First-principles data

compound & space group & system & theory & mean specific surface energy [J/m2] & mean surface stress (f$_{xx}$ + f$_{yy}$)/2 (tension positive) [N/m] \\
\hline
AlV$_4$C$_2$P & P$\bar{6}$m2 & (10$\bar{1}$1) face, outermost layer V, subsurface C and, on the other side, outermost layer P, subsurface V and C & r2SCAN meta-GGA & 2.39 & 2.0 \\